## BeCdSn2P4 (I-4), (100) surface, 11.3 Å film
DFT-PBE results
surface energy: 0.68 J/m2

## orthorhombic Ti2CSi(100) surface (Pmn21, orthorhombic), d_slab = 7.5 Å
PET-OMat-S (machine-learned potential) results
surface energy: 1.93 J/m2

## monoclinic TaLaO4(010) surface (P2/c, monoclinic), d_slab = 5.7 Å
DFT-r2SCAN results
surface energy: 0.66 J/m2

## monoclinic Al2CuAg2(001) surface (C2/m, monoclinic), d_slab = 9.3 Å
EAM (force field) results
surface energy: 1.21 J/m2

## monoclinic Ni3Fe2(100) surface (C2/m, monoclinic), d_slab = 7.1 Å
DFT-PBEsol results
surface energy: 2.72 J/m2

## GaSnTe2 (P4/mmm), (110) surface, 6.1 Å film
PET-MAD-S 1.6 (machine-learned potential) results
surface energy: 0.16 J/m2

## orthorhombic AlBN2(010) surface (Pmc21, orthorhombic), d_slab = 10.0 Å
TPSS results
remark: doubtful: it includes the strain energy of another functional's geometry
surface energy: 2.87 J/m2

## K3GaP2 (C2/c), (110) surface, 7.3 Å film
optB88-vdW results
remark: doubtful: it includes the strain energy of another functional's geometry
surface energy: 0.30 J/m2

## orthorhombic FeHfSi(010) surface (Pnma, orthorhombic), d_slab = 5.9 Å
DFT-PBE results
remark: doubtful: it includes the strain energy of another functional's geometry
surface energy: 2.71 J/m2

## cubic HgY(110) surface (Pm-3m, cubic), d_slab = 15.6 Å
SevenNet-0 (machine-learned potential) results
surface energy: 0.62 J/m2

## orthorhombic MoGeSi(010) surface (Fdd2, orthorhombic), d_slab = 8.8 Å
DFT-PBEsol results
surface energy: 1.72 J/m2

## trigonal Be2Cd2S3Te(11-20) surface (P3m1, trigonal), d_slab = 9.8 Å
MACE-MPA-0 (machine-learned potential) results
surface energy: -0.10 J/m2